formula	space group	case	theory	remark	result
CdAs2	I4122	-	AFQMC on cohesion (against r²SCAN+rVV10)	-	auxiliary-field quantum Monte Carlo correction to the cohesive energy -0.21 eV atom⁻¹
YBi2SbTe6	R-3m	-	r²SCAN+rVV10	-	calculated smallest direct gap 0.54 eV
Ni2NbO5	#3	-	r²SCAN+U	the magnetic order is undecided	total magnetic moment per atom 0.00 μB/atom
Li5BiO	#33	-	r²SCAN	-	mean atomic volume 15.3 Å3/atom
YIr2O6	#162	-	HSE06	-	calculated smallest direct gap 0.89 eV
LuReN3	#62	compare: mixture	RPBE	-	volume calculated with the RPBE functional 11.56 Å3/atom; RPBE formation energy -0.470 eV atom⁻¹
La2ZnNiS6	#7	-	r²SCAN+rVV10	the magnetic order is undecided	total magnetic moment per atom 0.00 μB/atom
SrCaHf2O6	#31	-	r²SCAN	-	ΔE_f -3.64 eV atom⁻¹